Calculated properties

[linear response in PBEsol] tetragonal CaIn₅Sn₂ (No. 123): electron-phonon coupling strength = 1.10
[linear response in PBEsol] cubic CaPb₃ (No. 221): electron-phonon coupling strength = 0.39
[linear response in PBEsol] cubic Sc₃PbN (No. 221): electron-phonon coupling strength = 0.43
[linear response in r²SCAN] LiSnSe2 (I41/amd): electron-phonon coupling strength = 0.71
[linear response in r²SCAN] tetragonal LaCu₂Si₂ (No. 139): electron-phonon coupling strength = 0.29
[linear response in PBEsol] NbC (P63/mmc): electron-phonon coupling strength = 0.46; vs experiment: NbC (Fm-3m): electron–phonon coupling constant = 0.72
[linear response in PBEsol] cubic LuIn₃ (No. 221): electron-phonon coupling strength = 0.45
[linear response in PBEsol] cubic LuScRu₂ (No. 225): electron-phonon coupling strength = 0.40